According to r2SCAN, Sc₂Ti₂O₇ (No. 12) has a ⟨d⟩ from the Ti site to its 4 NNs of 1.837 angstrom.
According to r2SCAN, Cu₂CdTiSTe₃ (No. 8) has a ⟨d⟩ from the Ti site to its 4 NNs of 2.551 angstrom.